Simulation summary

1. VGa3 in I4/mmm, tin at the gallium position (site 2 of 2), 1 in every 27 substituted: DFT (r2SCAN) average DOS within approximately ±0.4 eV of the Fermi level 0.293 states/eV per atom
2. ScGa2AlO6 in C2/c: MACE-MPA-0 (machine-learned potential) polycrystalline shear modulus in the Voigt-Reuss-Hill approximation 77.51 GPa, VRH-averaged elastic modulus E 200.3 GPa, polycrystalline Poisson's ratio ν (Hill average) 0.292, isotropic aggregate V_P 7.571 km/s, transverse elastic wave velocity in the polycrystal 4.103 km/s, Debye temperature derived from elastic moduli 611.3 K
3. Ca2PdCuAl4 in Amm2, neutral Pd vacancy, 32-atom cell: SOGGA11 average DOS within approximately ±0.4 eV of the Fermi level 0.396 states/eV per atom
4. HfPtSe2Te2 in P-3m1, neutral Se-on-Hf antisite, 24-atom cell, from the pure elements: MACE-MPA-0 (machine-learned potential) (remark: doubtful: it includes the strain energy of another functional's geometry) formation energy 3.5 eV